[r2SCAN meta-GGA] HfTi2O6 (C2/m), (110) surface (remark: perhaps lowered by a distortion): γ_surf = 0.91 J/m^2